Computed values

According to PBE, the (11-20) surface of SnSi2Ge3 (space group P3m1) (6.2 Å film, hydrogen-capped) has a slab thickness between the outermost non-H nuclei of 4.360 angstrom and a shortest distance between non-H atoms of 2.375 angstrom. According to r²SCAN, the (112̄0) GeSi₂ surface (space group P3m1, trigonal) (3.9 Å thick hydrogen-passivated film) has a slab thickness between the outermost non-H nuclei of 1.940 angstrom and a shortest distance between non-H atoms of 2.339 angstrom. According to PBEsol, the (112̄0) wurtzite Si₀.₅Ge₀.₅ surface (3.9 Å thick hydrogen-passivated film) has a slab thickness between the outermost non-H nuclei of 1.917 angstrom and a shortest distance between non-H atoms of 2.382 angstrom. At the PBEsol level, the (001) diamond cubic elemental silicon surface (space group Fd3̄m, cubic) (9.5 Å thick hydrogen-passivated film) shows a slab thickness between the outermost non-H nuclei of 8.090 angstrom and a shortest distance between non-H atoms of 2.339 angstrom. According to PBEsol, the (112̄0) ordered Sn₀.₂₅Si₀.₇₅ surface (space group R3m, rhombohedral) (8.1 Å thick hydrogen-passivated film) has a slab thickness between the outermost non-H nuclei of 6.318 angstrom and a shortest distance between non-H atoms of 2.348 angstrom. According to PBEsol, the (112̄0) face of SnSi₅ (tin silicide) (space group P3m1, trigonal) (7.9 Å thick hydrogen-passivated film) has a slab thickness between the outermost non-H nuclei of 6.357 angstrom and a shortest distance between non-H atoms of 2.343 angstrom. At the LDA level, the (11-20) surface of SnSiGe2 (space group P3m1) (4.1 Å film, hydrogen-capped) shows a slab thickness between the outermost non-H nuclei of 2.080 angstrom and a shortest distance between non-H atoms of 2.383 angstrom. According to LDA, the (100) ordered Ge₀.₂₅Si₀.₇₅ surface (space group C2/m, monoclinic) (12.6 Å thick hydrogen-passivated film) has a slab thickness between the outermost non-H nuclei of 10.17 angstrom and a shortest distance between non-H atoms of 2.329 angstrom.